First-principles data

* an As vacancy near the interface of Al2O3 on cation-terminated In0.5Ga0.5As(001), 4.9 Å into the In0.5Ga0.5As from interface 1, the upper cation-terminated (001) face of In0.5Ga0.5As against Al2O3, at a site bonded to 2 Ga + 2 In, Fermi level at the VBM of In0.5Ga0.5As, against grey As: HSE (remark: one site in one model; not checked against measurements) formation energy (charge -1) 3.67 eV
* zincblende GaSb (F-43m), O_Sb center, charge +1: r²SCAN Bader charge of Ga (mean over 3 atoms 2.0 Å from the defect's centre) 0.65 e, Bader charge of Sb (mean over 3 atoms 3.8 Å from the defect's centre) -0.31 e, Bader charge of Ga (one atom 3.9 Å from the defect's centre) 0.32 e, Bader charge of Sb (mean over 6 atoms 4.2 Å from the defect's centre) -0.32 e, Bader charge of Ga (mean over 2 atoms 4.6 Å from the defect's centre) 0.31 e, Bader charge of Sb (mean over 3 atoms 5.0 Å from the defect's centre) -0.31 e
* Zn diffusion along the coincidence interface of Ru(0001) with O-terminated α-quartz SiO2(0001), matched at 13:4 surface cells, rotated by 13.9°, SiO2 strained by -0.9% and -0.9%: GGA-PBEsol (remark: the same calculation in r2SCAN missed its lab check; an idealized interface; metastable, as the host can rebuild around the defect) activation energy including any defect formation (along [2-1-10]) 1.20 eV, activation energy including any defect formation (along [01-10]) 1.20 eV, activation energy in the easiest direction minus the bulk's -3.79 eV, activation energy in the easiest direction minus the bulk's, plus the segregation energy -5.01 eV
* amorphous In-Ga-Zn-O (In:Ga:Zn = 2:1:3), O atom (of those within 4 Å) whose 1s level changes most at an O vacancy (charge 0): LAK ΔSCF on r2SCAN geometries (remark: not checked against measurements; a learned potential made the glass; some sites may ionize in a larger cell; some sites include a lasting rearrangement of the glass) core-level O 1s binding-energy shift (relative to its element's mean in the defect-free film, mean over 27 sites) -0.16 eV, core-level O 1s binding-energy shift (relative to its element's mean in the defect-free film, lowest of 27 sites) -1.14 eV, core-level O 1s binding-energy shift (relative to its element's mean in the defect-free film, highest of 27 sites) 0.59 eV, scatter (1σ) of the core-level O 1s binding-energy shift (over 27 sites) 0.44 eV, core-level O 1s binding-energy shift (relative to its element's mean in the defect-free film, mean over the 3 sites where it's bonded to 2 In and 1 Ga) -0.04 eV, core-level O 1s binding-energy shift (relative to its element's mean in the defect-free film, mean over the 4 sites where it's bonded to 2 In and 2 Zn) -0.37 eV
* tetragonal (P42/nmc) ZrO2 with Ca on 3.12% of the cation sites and W on 3.12% of the cation sites, stress-free, one quasi-random Zr30CaWO64 cell: r²SCAN (remark: not checked against measurements) shortest edge of the pseudocubic cell 5.101 Å, middle edge of the pseudocubic cell 5.105 Å, longest edge of the pseudocubic cell 5.250 Å
* amorphous In-Ga-Zn-O (In:Ga:Zn = 1:4:1), O atom (neighbours Ga at 1.90 Å (which has 4 O), Ga at 1.91 Å (3 O), In at 2.08 Å (4 O); 2.65 Å from the defect) at an O vacancy holding one H (charge 0; as H on metal; the missing O was bonded to 3 Ga; nearest metals Ga at 1.8 Å, Ga at 2.1 Å, Ga at 2.3 Å, Zn at 2.8 Å and Ga at 3.1 Å): LAK on r2SCAN geometries (remark: not checked against measurements; a learned potential made the glass; this form is never the stable one in HSE06) isotropic ¹⁷O hyperfine coupling -62.6 MHz, principal ¹⁷O hyperfine value (smallest in size) -54.4 MHz, principal ¹⁷O hyperfine value (middle in size) -54.6 MHz, principal ¹⁷O hyperfine value (largest in size) -79.0 MHz
* interstitial H near the interface of amorphous Al2O3 on bixbyite In2O3(001), 2.3 Å into the bixbyite In2O3 from interface 1, bonded to 1 O at charge +1, bonded to 2 In at charge -1: r²SCAN (remark: one site in one model; one charge is only metastable; its depth differs with its charge; the same calculation in HSE06 missed its lab check) transition level above valence band of bixbyite In2O3 (+1/-1) 2.63 eV
* CH2CHCH2-precovered Rh(211) (2.8 CH2CHCH2 per nm²) with adsorbed NH3, 1.07 nm² cell: rev-vdW-DF2 shortest bond from adsorbate N to surface Rh 2.13 Å, longest N-H bond length within the adsorbate 1.03 Å
* TiN (Fm-3m), A step, running along a close-packed direction and exposing a square microfacet, on Ti-terminated (111) terraces, unreconstructed, one layer high, from the vicinal (335) surface with terraces 9.5 Å wide, second lowest-energy edge termination in PBEsol at midway chemical potentials, whose least coordinated atom is Ti with 3 neighbours, with 0.33 more N atoms per period than the crystal and its terraces would have: RPBE on rescaled PBEsol geometries (remark: such dipoles came out smaller than the few measured ones) step dipole moment per period (positive if it lowers the work function) 0.458 D
* Al8SbAs7 (F-43m), Zn on Al's site, an ordered alloy, on the 16e site with 3 As + 1 Sb neighbours at a mean 2.49 Å, with the pure elements as reservoirs: HSE (remark: not checked against measurements) formation energy with Fermi level in mid gap 0.86 eV, most stable charge with Fermi level in mid gap -1 e, formation energy with Fermi level at valence band top (charge 0) 1.28 eV, formation energy with Fermi level at valence band top (charge -1) 1.69 eV
* reaction Ir(cod)(Cp)* → Ir(cyclo[CCHCHCHCH])(cod)* + H* on Ir(211) precovered with 7.7 O per nm², 1.82 nm² cell, cod: 1,5-cyclooctadiene: optB88-vdW//rev-vdW-DF2 (remark: the same calculation in rev-vdW-DF2 missed its lab check on clean surfaces' barriers; the barrier may be too low, as DFT didn't follow the whole path; the clean surface was searched harder than the layer; it binds differently on the clean surface; the clean surface's value is doubtful) energy of the transition state less that on the clean surface, both relative to the gas 1.11 eV
* (V_O + 2H) defect near the interface of orthorhombic Hf0.5Zr0.5O2(100) on an amorphous SiO2 layer, 5.7 Å into the amorphous SiO2 from interface 1: HSE (remark: one site in one model; not checked against measurements) binding energy (positive if bound) relative to 2 free H atoms (charge 0 before and after) 6.02 eV, binding energy (positive if bound) relative to 2 free H atoms (Fermi level at the CBM of orthorhombic Hf0.5Zr0.5O2) 6.02 eV
* EtOH adsorbed on α-cristobalite SiO2(101) with 4.9 NH2 per nm², coverage 0.61 per nm², intact: r2SCAN+rVV10 (remark: the surface is metastable, as it has a lower form) deformation energy of the surface 0.08 eV, deformation energy of the adsorbate 0.01 eV, interaction energy of the deformed adsorbate and surface -0.76 eV, nonlocal dispersion term of the adsorption energy -0.21 eV
* bare Si(100) slab with p(2×2) dimer buckling, Ti atom (bonded to 4 I, and to Si of the surface) of intact adsorbed TiI4, coverage 0.85 per nm²: HSE06 ΔSCF on r2SCAN+rVV10 geometries (remark: not checked against measurements; at best metastable, as a reacted form is lower; less sure, as electrons probably drifted into a level that the hole pulls down; about the mean of a spin-split line; less sure for a transition metal in a compound) core-level Ti 2p3/2 binding-energy shift (relative to Ti bonded to 4 I in gaseous titanium tetraiodide) -3.57 eV
* interstitial hydrogen near the interface between HfO2 and Si(001), 7.9 Å into the Si from interface 2, the lower (001) face of Si against HfO2, bonded to 2 Si at charge +1, bonded to 1 Si at charge -1: HSE (remark: one site in one model) length of the H atom's shortest bond, to Si (charge state +1) 1.590 Å
* Mg,Mo-codoped polar orthorhombic HfO2 (Pca2₁) with 3.12% Mg and 3.12% Mo on the cation sites, stress-free, one quasi-random Hf30MgMoO64 cell, uniform polarization reversal through the tetragonal structure: GGA-PBEsol (remark: not checked against measurements) switching barrier 60.4 meV per formula unit, energy of the reversed state relative to the start, with the dopants left in place -1.2 meV per formula unit, spontaneous polarization (half the charge switched along c) 53.7 μC/cm²
* reactant complex of the gas-phase abstraction Rh(EtCp)(chd) + F → Rh(cyclo[CH2CHCHCHCHCH])(EtCp) + HF, doublet; chd: 1,3-cyclohexadiene: PBE0-D3(BJ)//ωB97X-D3(BJ) (remark: not checked against measurements) enthalpy at 298 K relative to the separated reactants -232.2 kJ/mol
* 2H-AlN, Ir_Al center, net spin 1 μB at charge +1 and 2 μB at charge 0: DD-r2SCAN (remark: such values missed their lab check) vertical emission energy if radiative (electron capture at charge +1) 3.19 eV, vertical photoionization energy (electron release from charge 0) 4.68 eV, vertical emission energy if radiative (hole capture at charge 0) 1.97 eV, vertical photoionization energy (hole release from charge +1) 3.46 eV
* wz-Al0.75Sc0.25N:Mg,Ti with 8.33% Mg and 8.33% Ti as percentages of all cation sites, stress-free, one quasi-random Al28Sc12Ti4Mg4N48 cell, uniform polarization reversal through the layered hexagonal structure: r2SCAN+rVV10 (remark: this method missed its lab check; real films switch at far lower fields) intrinsic coercive field from the path's steepest slope (forward) 9.5 MV/cm, intrinsic coercive field from the path's steepest slope (backward) 8.1 MV/cm
* adsorbed Zr monomer on the clean (001) surface of beta-Mo2N: RPBE (remark: the same calculation in r2SCAN+rVV10 missed its lab check on metal adatoms) adsorption energy from the free atom (negative if bound) -4.856 eV
* amorphous Ta3N5 network, one H2 molecule, at one cell's lowest site, centred 2.44 Å from the nearest atom of the undisturbed glass, closest contact H to N 2.24 Å: rev-vdW-DF2 on r2SCAN+rVV10 geometries (remark: not checked against measurements; a learned potential made the glass; for the intact gas, which may also react with the glass) solution energy (from the free gas, negative if bound) -0.08 eV
* gaseous Ag(PF3), name: (trifluorophosphine)silver: G0W0@ωB97X-D3(BJ)//ωB97X-D3(BJ) (remark: not checked against measurements) binding energy of occupied level 1 (counted from the highest, with levels of like energy grouped) 6.8 eV, binding energy of occupied level 2 (counted from the highest, with levels of like energy grouped) 11.2 eV, binding energy of occupied level 3 (counted from the highest, with levels of like energy grouped) 11.5 eV, binding energy of occupied level 4 (counted from the highest, with levels of like energy grouped) 12.2 eV, binding energy of occupied level 5 (counted from the highest, with levels of like energy grouped) 13.3 eV, binding energy of occupied level 6 (counted from the highest, with levels of like energy grouped) 15.9 eV
* cubic Y2O3 (Ia-3), Zn_Y center, charge -2, spin 1/2, on the Y site with 6 O at a mean 2.28 Å, about C1 symmetry, nucleus: Y with 6 O at 2.25 to 2.35 Å, 3.17 Å from the atom with the most spin: r2SCAN on HSE06 geometries (remark: this charge is never the stable one) net spin on the atom (in its Voronoi cell) 0.075 electrons
* clean InSb(110) surface, reaction H2S(g) → SH* + H* (dissociative adsorption; SH goes to the In atom and H to the Sb atom) at two bonded surface atoms (bare In and bare Sb), 1.80 nm² cell: transition-state theory on RPBE//r2SCAN+rVV10 (remark: r2SCAN+rVV10 missed its lab check on barriers) log10 of the rate of crossing the barrier in s⁻¹ (from the gas at 1 Torr, per free site, 300 °C) -3.8, log10 of the rate of crossing the barrier in s⁻¹ (from the gas at 1 Torr, per free site, 400 °C) -2.8, log10 of the rate of crossing the barrier in s⁻¹ (from the gas at 1 Torr, per free site, 500 °C) -2.0
* 3C-SiC (F-43m), Zn on Si's site, neutral, 2 unpaired electrons: PBEsol (partly with r2SCAN force constants) + T-matrix (remark: not checked against measurements; leaves out scattering by the defect's spin or reorientation; rough, as its spin state depends on the k-points) lowest resonant phonon-scattering frequency (sharp or broad, from the scattering phase shifts) 4.3 THz
* aqueous Si–N bond cleavage in Si(NHSiH3)(OH)2-NHSiH3 (Si3N4 cluster model) by H2O with the assistance of NH3, 3 further explicit waters, etchant at 1 mol/L, associative path: PBE0-D3(BJ)/SMD//B3LYP-D4 (remark: this method missed its lab check) Gibbs energy of the reactant complex relative to the separated reactants (25 °C) 10.2 kJ/mol, Gibbs energy of the first transition state relative to the separated reactants (Si-O forms and H transfer, 25 °C) 51.6 kJ/mol, Gibbs energy of the first intermediate relative to the separated reactants (adduct, 25 °C) 51.4 kJ/mol, Gibbs energy of the second transition state relative to the separated reactants (H transfer, 25 °C) 60.4 kJ/mol, Gibbs energy of the second intermediate relative to the separated reactants (adduct, 25 °C) 37.0 kJ/mol, Gibbs energy of the product complex relative to the separated reactants (25 °C) -18.4 kJ/mol
* gaseous CoCl(tmeda), name: chloro(tetramethylethylenediamine)cobalt: binary-encounter-Bethe (BEB) theory on G0W0 levels//ωB97X-D3(BJ) (remark: not checked against measurements) peak total electron-impact ionization cross section 31.3 Å², electron energy at the peak of the ionization cross section 79 eV
* amorphous Si4O5N2 network, reaction Si-N + H2 → Si-H + H-N of one molecule with one Si-N bond, at one 1.71 Å bond picked as typical, with the attacked Si bonded to 1 O and 3 N, and the leaving N to 3 Si at angles of 113° and 119° to the bond: transition-state theory on r2SCAN+rVV10 (remark: not checked against measurements; a learned potential made the glass; the attacked bond doesn't fully break; no tunnelling or back reaction) log10 of the prefactor in s⁻¹ (including the zero-point term, 900 °C) 10.6
* initially bare diamond(100), with symmetric dimers (2×1), after adsorbing 1.0 HCl per nm², removal of one surface atom as CCl(g), 1.01 nm² cell: r2SCAN+rVV10 (remark: not checked against measurements; an upper bound; its electronic state is in doubt; r2SCAN+rVV10's magnetism here may be an artefact) removal energy (at the easiest site found, with any ligands taken from the surface) 8.49 eV
* Mo-doped α-Ga2O3 (R-3c) with 6.25% of the Ga sites substituted (2.6×10²¹ cm⁻³), periodic array of neutral dopants, at the undoped r2SCAN lattice, no spin-orbit coupling: HSE06 on r2SCAN geometries (remark: not checked against measurements) mean energy of the majority-spin Mo d level in the conduction band (above the valence band edge) 8.27 eV, bottom of the majority-spin Mo d level in the conduction band (above the valence band edge) 8.07 eV, top of the majority-spin Mo d level in the conduction band (above the valence band edge) 8.46 eV, filling of the majority-spin Mo d level in the conduction band 0.0 %, share on Mo of the majority-spin Mo d level in the conduction band 39 %
* As dangling bond (backed by two Ga and one As) with added OH near the interface of Al2O3 on As-terminated GaAs(001), 1.2 Å into the GaAs from interface 2, the lower As-terminated (001) face of GaAs against Al2O3: r²SCAN (remark: one site in one model; the site was built around H, so may be tight; a lower structure may be missing; the passivant also bonds to other atoms; a nearby site is lower; a lower state of another sort isn't counted; not checked against measurements) binding energy (positive if bound) relative to a free OH radical (charge -1 before and after) 2.34 eV
* tetragonal (P42/nmc) ZrO2 co-doped with 6.25 at.% Ga and 6.25 at.% V (cation basis), stress-free, one quasi-random Zr28Ga2V2O64 cell: HSE06 on r2SCAN+rVV10 geometries (remark: not checked against measurements; the tetragonal cell is distorted, and is tetragonal only on average) theoretical band gap (counting any defect levels) 4.05 eV